Simulation summary

Task: estimate the r2SCAN result for NbPt12Ga3 (P4/mmm, tetragonal).
Answer: shear modulus 84 GPa and Young's modulus 226 GPa